Computed values

* orthorhombic ZrTi2O (Cmmm), (100) facet, 4.7-Å-thick slab: PBE workfunction 3.77 eV
* tetragonal BVS4 (I-4): PBEsol (remark: without LO-TO splitting) highest optical phonon frequency at Γ 578 cm-1
* zinc-blende Si0.5Ge0.5 (F-43m), (110) facet, film thickness: 3.9 Å, termination: H: PBEsol E_vac − E_VBM 4.97 eV
* Sn2ZrPtS8, sheet: RPBE E_vac − E_CBM 5.22 eV
* orthorhombic TiNbGe4 (F222): PET-OMAD-S (machine-learned potential) average volume per atom 15.7 Å³/atom
* tetragonal In3AsSb2 (I-4m2), neutral point defect Vac_{As}, supercell of 30 atoms: PBEsol mean outward relaxation of the nearest neighbours around the defect -0.279 Å, largest displacement magnitude among host-lattice atoms 0.312 Å
* monoclinic ScIn3Al2N6 (Cm): r2SCAN average bond length from In to its 4 closest atoms 2.145 Å
* Na2H6SeSO10 (P1): PBEsol (remark: doubtful) harmonic mean of the directional hole effective masses 7.950 m0